a (100)-oriented orthorhombic In2GaPAs2 surface in Imm2 (4.2 Å film) was studied in PBE, where its surface energy equals 0.39 J/m².

Within PBE, a (110)-oriented tetragonal HfTiN2 surface in P4/mmm (4.4 Å film) (remark: doubtful: it includes the strain energy of another functional's geometry) is found to have a surface energy of 1.37 J/m².

Within PET-OMat-S (machine-learned potential), the (110) surface of Sc3Y2N5 in I4/mmm (9.4 Å film) is found to have a surface energy of 0.94 J/m².

a (010)-oriented monoclinic GeSiP2 surface in Cm (6.9 Å film) was studied in PBEsol, where its surface energy equals 0.71 J/m².

Within PET-MAD-S 1.6 (machine-learned potential), a (11-20)-oriented surface of rhombohedral ZnSiP2 (zinc silicon phosphide) in R3m (5.7 Å film) is found to have a surface energy of 0.81 J/m².

a (111)-oriented bcc tungsten surface (7.3 Å film) was studied in PET-MAD-S 1.6 (machine-learned potential), where its surface energy equals 4.05 J/m². In experiments on W (Im-3m), the mean surface energy is 2.9 J/m² (crystal-vapour).

a (11-20)-oriented CuPt-ordered In2AsSb surface (6.8 Å film) was studied in PBE, where its surface energy equals 0.40 J/m².

The (11-20) surface of LuHf2Zr in P-6m2 (8.1 Å film) was studied in PBEsol, where its surface energy equals 1.73 J/m².

Within r2SCAN, a (001)-oriented surface of cubic CrSi (chromium monosilicide) in P213 (9.1 Å film) (remark: doubtful: it includes the strain energy of another functional's geometry) is found to have a surface energy of 2.27 J/m².

Within LDA, a (010)-oriented orthorhombic ScNbSi2 surface in Pmc21 (10.4 Å film) (remark: doubtful: it includes the strain energy of another functional's geometry) is found to have a surface energy of 2.37 J/m².

Within LDA+U, a (001)-oriented wolframite-type manganese molybdate surface (5.0 Å film) (remark: not the ground state; doubtful: it includes the strain energy of another functional's geometry) is found to have a surface energy of 1.02 J/m².

a (010)-oriented orthorhombic WMoGeSi3 surface in Amm2 (4.6 Å film) was studied in PET-OMat-S (machine-learned potential), where its surface energy equals 1.85 J/m².

Within LDA, a (11-20)-oriented trigonal AuPdSn2 surface in P-3m1 (4.2 Å film) (remark: doubtful: it includes the strain energy of another functional's geometry) is found to have a surface energy of 0.97 J/m².

Within PBE, a (110)-oriented orthorhombic HfTiSi4 surface in F222 (4.3 Å film) is found to have a surface energy of 1.83 J/m².

a (11-20)-oriented trigonal Hg2SeTe surface in P3m1 (9.1 Å film) was studied in LDA (remark: doubtful: it includes the strain energy of another functional's geometry), where its surface energy equals 0.20 J/m².

Within WC, a (10-10)-oriented trigonal AgAl surface in P-3m1 (7.7 Å film) (remark: doubtful: it includes the strain energy of another functional's geometry) is found to have a surface energy of 0.89 J/m².

a (001)-oriented α-tungsten disilicide surface (15.7 Å film) was studied in PW91 (remark: doubtful: it includes the strain energy of another functional's geometry), where its surface energy equals 2.43 J/m².

a (100)-oriented tetragonal Si3C2Ge surface in I-4m2 (4.9 Å film) was studied in r2SCAN, where its surface energy equals 1.59 J/m².

The (010) surface of InAlPAs in Cc (12.2 Å film) was studied in SevenNet-l3i5+D3(BJ) (machine-learned potential), where its surface energy equals 0.87 J/m².

Within PBE, the (11-20) surface of K2NaCl3 in P-3m1 (8.6 Å film) is found to have a surface energy of 0.24 J/m².

Within r2SCAN+rVV10, a (110)-oriented tetragonal PbSn4Se5 surface in I4/mmm (12.0 Å film) (remark: doubtful: it includes the strain energy of another functional's geometry) is found to have a surface energy of 0.24 J/m².

The (010) surface of SrHfRu4Si4 in C2/m (6.2 Å film) was studied in optB88-vdW (remark: doubtful: it includes the strain energy of another functional's geometry), where its surface energy equals 2.04 J/m².

The (0001) surface of C40 VSi2 in P6422 (10.5 Å film) was studied in CHGNet 0.3.0 (machine-learned potential), where its surface energy equals 0.83 J/m².

Within PBE, a (001)-oriented MnP-type chromium monophosphide surface (5.9 Å film) (remark: doubtful) is found to have a surface energy of 2.29 J/m².

Within rSCAN, the (001) surface of RhSn in P213 (7.6 Å film) (remark: doubtful: it includes the strain energy of another functional's geometry) is found to have a surface energy of 1.00 J/m².

a (001)-oriented CrB-type BaPb surface (9.6 Å film) was studied in PBEsol, where its surface energy equals 0.56 J/m².

A (100)-oriented surface of orthorhombic SrI2 (strontium iodide) in Pnma (12.6 Å film) was studied in PET-OMAD-S (machine-learned potential), where its surface energy equals 0.08 J/m².

Within RPBE, a (0001)-oriented trigonal Cu2ZrP2 surface in P-3m1 (18.2 Å film) (remark: doubtful: it includes the strain energy of another functional's geometry) is found to have a surface energy of 0.50 J/m².

a (0001)-oriented ilmenite magnesium metastannate surface (9.3 Å film) was studied in rigid-ion Morse (force field), where its surface energy equals 0.99 J/m².

a (10-10)-oriented hexagonal LaPtIn surface in P-62m (20.2 Å film) was studied in PET-MAD-S 1.6 (machine-learned potential), where its surface energy equals 1.17 J/m².

Within PBEsol, a (100)-oriented orthorhombic IrPtSi2 surface in Pmn21 (7.1 Å film) is found to have a surface energy of 2.18 J/m².

Within PBE, a (100)-oriented β-lithium sulphate surface in P21/c (8.1 Å film) is found to have a surface energy of 0.28 J/m².